DFT results

When the aqueous WO₂(OH)-OWO₂OH + HCl reaction (W–O cleavage, WO₃ cluster model) (3 additional explicit water molecules, 1 M pre-associated etchant, alternative to the lowest pathway found, incoming group binds to the metal first) is calculated with ωB97M-V/SMD//B3LYP-D4 (remark: this method missed its lab check; the metal has fewer neighbors than in many solids, so may react far more easily than its film; the metal may hold too few waters; ωB97M-V's barriers on metals are below measured ones; forms with a further bridge, which can be much lower, were left out), the Gibbs free energy of activation ΔG‡ at 25 °C for the greatest climb from the reactants or any previously reached minimum is 56.2 kJ mol⁻¹.

When the etch step (*N)(*O)2Si(OH) + H2O(g) → (*N)(*O)Si(OH)2 + *OH (H2O breaking the Si-O back bond, with a neighbouring group of the surface as the proton's relay) on a-Si₂N₂O with coverages of 1.7 nm⁻² for NH₂, 3.4 nm⁻² for OH and 3.4 nm⁻² for NH (surface Si with pre-reaction bonds to O of 1.62, 1.63 and 1.63 Å and to N of 1.71 Å, of which the 1.63 Å one breaks, lateral cell area 1.18 nm²) is calculated with r2SCAN+rVV10 (remark: its edge-sharing tetrahedra may be unusually reactive; one patch of a glass that a learned potential made; one site of one small amorphous model; the surface is metastable, as it has a lower form), the zero-point energy correction to the reaction energy relative to the separated reactants is 0.12 eV.